- SiH<sub>3</sub>I* on Si-terminated TiSi<sub>2</sub>(021) (C49 phase, cell with a < c < b): rev-vdW-DF2 (remark: some starts fell apart, so it may be short-lived) change in zero-point vibrational energy (ZPVE) upon adsorption 0.01 eV, q<sub>Bader</sub>(ads) -0.16 e, work-function difference between the surface with and without the adsorbate, one adsorbate per 1.36 nm² 0.01 eV, ω<sub>max</sub> of the adsorbate (harmonic) 2149 cm^-1
- amorphous SiO2 with 4.1 OH per nm², reaction O-H* + MoCl5 → O-MoCl4* + HCl, 1.45 nm² cell, gas at 10 Pa: transition-state theory on r2SCAN+rVV10 (remark: this method missed its lab check on sticking probabilities; a lower path may exist; one patch of a glass that a learned potential made; the slab has a lower form) Arrhenius activation energy for reaction from the adsorbed state (250 °C) 0.61 eV, base-10 logarithm of the Arrhenius A factor for reaction from the adsorbed precursor state in s⁻¹ at 250 °C 13.2, log10 k<sub>fwd</sub> (k<sub>fwd</sub> in s⁻¹, adsorbed reactant) at 250 °C 7.4, log10 of the reverse rate constant in s⁻¹ at 250 °C 10.0, log10 of the probability of reaction per gas-surface collision at 250 °C -1.0